compound  space group  method  result
Sr3Pt4Ga2  C2/m, No. 12  r2SCAN  Sr 4d projected DOS at the Fermi level (states/eV per Sr atom) 0.23; Pt 5d projected DOS at the Fermi level (states/eV per Pt atom) 0.20; Ga 4s projected DOS at the Fermi level (states/eV per Ga atom) 0.068; Ga 4p projected DOS at the Fermi level (states/eV per Ga atom) 0.43
MnTa4C2S4  P2/m  r2SCAN  Mn 3d projected DOS at the Fermi level (states/eV per Mn atom) 0.21; Ta 5d projected DOS at the Fermi level (states/eV per Ta atom) 0.48; C 2p projected DOS at the Fermi level (states/eV per C atom) 0.055; S 3p projected DOS at the Fermi level (states/eV per S atom) 0.11
Mn3Sn2Ge  P6/mmm, No. 191  r2SCAN  Mn 3d projected DOS at the Fermi level (states/eV per Mn atom) 0.52; Sn 5s projected DOS at the Fermi level (states/eV per Sn atom) 0.011; Sn 5p projected DOS at the Fermi level (states/eV per Sn atom) 0.20; Ge 4s projected DOS at the Fermi level (states/eV per Ge atom) 0.041; Ge 4p projected DOS at the Fermi level (states/eV per Ge atom) 0.12
Sr2Pd3PtGe4  P-4m2, No. 115  r2SCAN  Sr 4d projected DOS at the Fermi level (states/eV per Sr atom) 0.38; Pd 4d projected DOS at the Fermi level (states/eV per Pd atom) 0.26; Pt 5d projected DOS at the Fermi level (states/eV per Pt atom) 0.41; Ge 4s projected DOS at the Fermi level (states/eV per Ge atom) 0.048; Ge 4p projected DOS at the Fermi level (states/eV per Ge atom) 0.48
Ru2AlSn  P4/mmm, No. 123  r2SCAN  Ru 4d projected DOS at the Fermi level (states/eV per Ru atom) 0.53; Al 3p projected DOS at the Fermi level (states/eV per Al atom) 0.11; Sn 5s projected DOS at the Fermi level (states/eV per Sn atom) 0.016; Sn 5p projected DOS at the Fermi level (states/eV per Sn atom) 0.094
BaPdPtIn5  Imm2  r2SCAN  Ba 5d projected DOS at the Fermi level (states/eV per Ba atom) 0.27; Pd 4d projected DOS at the Fermi level (states/eV per Pd atom) 0.14; Pt 5d projected DOS at the Fermi level (states/eV per Pt atom) 0.18; In 5s projected DOS at the Fermi level (states/eV per In atom) 0.043; In 5p projected DOS at the Fermi level (states/eV per In atom) 0.25
MgNiCu14  Amm2  r2SCAN  Ni 3d projected DOS at the Fermi level (states/eV per Ni atom) 0.51; Cu 3d projected DOS at the Fermi level (states/eV per Cu atom) 0.090
BaFe(PO4)2  C2/m  r²SCAN+U  Ba 5d projected DOS at the Fermi level (states/eV per Ba atom) 0.026; Fe 3d projected DOS at the Fermi level (states/eV per Fe atom) 0.32; P 3p projected DOS at the Fermi level (states/eV per P atom) 0.005; O 2p projected DOS at the Fermi level (states/eV per O atom) 0.31
MgBi2  Cmcm, No. 63  r²SCAN+rVV10  Bi 6s projected DOS at the Fermi level (states/eV per Bi atom) 0.020; Bi 6p projected DOS at the Fermi level (states/eV per Bi atom) 0.56
Fe2ZrAl  Pmma, No. 51  r2SCAN  Fe 3d projected DOS at the Fermi level (states/eV per Fe atom) 0.53; Zr 4d projected DOS at the Fermi level (states/eV per Zr atom) 0.73; Al 3p projected DOS at the Fermi level (states/eV per Al atom) 0.29
ZnGeAsP  R3m, No. 160  r2SCAN  Zn 3d projected DOS at the Fermi level (states/eV per Zn atom) 0.005; Ge 4s projected DOS at the Fermi level (states/eV per Ge atom) 0.013; Ge 4p projected DOS at the Fermi level (states/eV per Ge atom) 0.010; As 4s projected DOS at the Fermi level (states/eV per As atom) 0.005; As 4p projected DOS at the Fermi level (states/eV per As atom) 0.030; P 3p projected DOS at the Fermi level (states/eV per P atom) 0.061
Pd3PtZn6  P21/m  r2SCAN  Pd 4d projected DOS at the Fermi level (states/eV per Pd atom) 0.17; Pt 5d projected DOS at the Fermi level (states/eV per Pt atom) 0.24; Zn 3d projected DOS at the Fermi level (states/eV per Zn atom) 0.007
Cu4Zn3Ga2  R-3m, No. 166  r2SCAN  Cu 3d projected DOS at the Fermi level (states/eV per Cu atom) 0.072; Zn 3d projected DOS at the Fermi level (states/eV per Zn atom) 0.007; Ga 4s projected DOS at the Fermi level (states/eV per Ga atom) 0.064; Ga 4p projected DOS at the Fermi level (states/eV per Ga atom) 0.35
CrFe3Ni12  P4/mmm, No. 123  r2SCAN  Cr 3d projected DOS at the Fermi level (states/eV per Cr atom) 2.28; Fe 3d projected DOS at the Fermi level (states/eV per Fe atom) 0.20; Ni 3d projected DOS at the Fermi level (states/eV per Ni atom) 0.60
Ba2In2Bi2As  C2/m, No. 12  r²SCAN+rVV10  As 4p projected DOS at the Fermi level (states/eV per As atom) 0.11
ZrTi2Al4  I4/mmm, No. 139  r2SCAN  Zr 4d projected DOS at the Fermi level (states/eV per Zr atom) 0.93; Ti 3d projected DOS at the Fermi level (states/eV per Ti atom) 0.97; Al 3p projected DOS at the Fermi level (states/eV per Al atom) 0.17
Sc3HfNi8  R3m, No. 160  r2SCAN  Sc 3d projected DOS at the Fermi level (states/eV per Sc atom) 0.63; Hf 5d projected DOS at the Fermi level (states/eV per Hf atom) 0.74; Ni 3d projected DOS at the Fermi level (states/eV per Ni atom) 0.56
Zr2Rh4Ir2B  I4/mmm, No. 139  r2SCAN  Zr 4d projected DOS at the Fermi level (states/eV per Zr atom) 0.12; Rh 4d projected DOS at the Fermi level (states/eV per Rh atom) 0.76; Ir 5d projected DOS at the Fermi level (states/eV per Ir atom) 0.66; B 2p projected DOS at the Fermi level (states/eV per B atom) 0.082
Cs2BaZnBi2  Pmc21, No. 26  r²SCAN+rVV10  Ba 5d projected DOS at the Fermi level (states/eV per Ba atom) 0.007; Zn 3d projected DOS at the Fermi level (states/eV per Zn atom) 0.001; Bi 6s projected DOS at the Fermi level (states/eV per Bi atom) 0.001; Bi 6p projected DOS at the Fermi level (states/eV per Bi atom) 0.051
rock-salt InSe  Fm-3m, No. 225  r2SCAN  In 5s projected DOS at the Fermi level (states/eV per In atom) 0.43; In 5p projected DOS at the Fermi level (states/eV per In atom) 0.14; Se 4p projected DOS at the Fermi level (states/eV per Se atom) 0.41
ThNi2H2  P6/mmm, No. 191  r2SCAN  Th 6d projected DOS at the Fermi level (states/eV per Th atom) 0.81; Th 5f projected DOS at the Fermi level (states/eV per Th atom) 0.29; Ni 3d projected DOS at the Fermi level (states/eV per Ni atom) 0.40; H 1s projected DOS at the Fermi level (states/eV per H atom) 0.030
SrRuO3  P63/mmc, No. 194  r2SCAN  Sr 4d projected DOS at the Fermi level (states/eV per Sr atom) 0.029; Ru 4d projected DOS at the Fermi level (states/eV per Ru atom) 0.88; O 2p projected DOS at the Fermi level (states/eV per O atom) 0.14
Ba3Sr2Ca2  C2/m, No. 12  r2SCAN  Ba 5d projected DOS at the Fermi level (states/eV per Ba atom) 0.36; Sr 4d projected DOS at the Fermi level (states/eV per Sr atom) 0.24; Ca 3d projected DOS at the Fermi level (states/eV per Ca atom) 0.16
Y3AsS2  Immm, No. 71  r2SCAN  Y 4d projected DOS at the Fermi level (states/eV per Y atom) 0.63; As 4s projected DOS at the Fermi level (states/eV per As atom) 0.004; As 4p projected DOS at the Fermi level (states/eV per As atom) 0.095; S 3p projected DOS at the Fermi level (states/eV per S atom) 0.069
CaZrAs2  R-3m, No. 166  r2SCAN  Ca 3d projected DOS at the Fermi level (states/eV per Ca atom) 0.072; Zr 4d projected DOS at the Fermi level (states/eV per Zr atom) 0.19; As 4s projected DOS at the Fermi level (states/eV per As atom) 0.001; As 4p projected DOS at the Fermi level (states/eV per As atom) 0.097
BaCoIn4  Pmma, No. 51  r2SCAN  Ba 5d projected DOS at the Fermi level (states/eV per Ba atom) 0.27; Co 3d projected DOS at the Fermi level (states/eV per Co atom) 0.86; In 5s projected DOS at the Fermi level (states/eV per In atom) 0.032; In 5p projected DOS at the Fermi level (states/eV per In atom) 0.25
Nb6FeNi  I4/mmm  r2SCAN  Nb 4d projected DOS at the Fermi level (states/eV per Nb atom) 0.74; Fe 3d projected DOS at the Fermi level (states/eV per Fe atom) 0.70; Ni 3d projected DOS at the Fermi level (states/eV per Ni atom) 0.59
Sr3Cu4Ga2  C2/m, No. 12  r2SCAN  Sr 4d projected DOS at the Fermi level (states/eV per Sr atom) 0.48; Cu 3d projected DOS at the Fermi level (states/eV per Cu atom) 0.11; Ga 4s projected DOS at the Fermi level (states/eV per Ga atom) 0.036; Ga 4p projected DOS at the Fermi level (states/eV per Ga atom) 0.72
SrCaGa2Si2  P63/mmc, No. 194  r2SCAN  Sr 4d projected DOS at the Fermi level (states/eV per Sr atom) 0.71; Ca 3d projected DOS at the Fermi level (states/eV per Ca atom) 0.49; Ga 4s projected DOS at the Fermi level (states/eV per Ga atom) 0.037; Ga 4p projected DOS at the Fermi level (states/eV per Ga atom) 0.31; Si 3p projected DOS at the Fermi level (states/eV per Si atom) 0.19
Ca3Pd2Ga4  C2/m, No. 12  r2SCAN  Ca 3d projected DOS at the Fermi level (states/eV per Ca atom) 0.34; Pd 4d projected DOS at the Fermi level (states/eV per Pd atom) 0.21; Ga 4s projected DOS at the Fermi level (states/eV per Ga atom) 0.045; Ga 4p projected DOS at the Fermi level (states/eV per Ga atom) 0.57
PdPtBi6  C2/m, No. 12  r²SCAN+rVV10  Pd 4d projected DOS at the Fermi level (states/eV per Pd atom) 0.34; Pt 5d projected DOS at the Fermi level (states/eV per Pt atom) 0.36; Bi 6s projected DOS at the Fermi level (states/eV per Bi atom) 0.082; Bi 6p projected DOS at the Fermi level (states/eV per Bi atom) 0.45
BaPt2In2  I4/mmm, No. 139  r2SCAN  Ba 5d projected DOS at the Fermi level (states/eV per Ba atom) 0.33; Pt 5d projected DOS at the Fermi level (states/eV per Pt atom) 0.25; In 5s projected DOS at the Fermi level (states/eV per In atom) 0.10; In 5p projected DOS at the Fermi level (states/eV per In atom) 0.33